DFT results

We ran r2SCAN meta-GGA on Ca₃N₄ in C2/m, monoclinic and found that its bare plasma frequency ωpl is 0.78 eV, its rms Fermi velocity ⟨v_F²⟩^(1/2) is 1.30 ×10⁵ m/s, its figure of merit ρ0λ is 127 ×10⁻¹⁶ Ω m², its ħω_p,min is 0.46 eV, its maximum Drude plasma frequency is 0.98 eV and its ρ × λ (best axis) is 97.1 ×10⁻¹⁶ Ω m².
We ran r2SCAN meta-GGA on YIr2Al4 in Pnma and found that its bare plasma frequency ωpl is 3.41 eV, its rms Fermi velocity ⟨v_F²⟩^(1/2) is 3.89 ×10⁵ m/s, its figure of merit ρ0λ is 18.1 ×10⁻¹⁶ Ω m², its ħω_p,min is 2.40 eV, its maximum Drude plasma frequency is 4.66 eV and its ρ × λ (best axis) is 10.6 ×10⁻¹⁶ Ω m².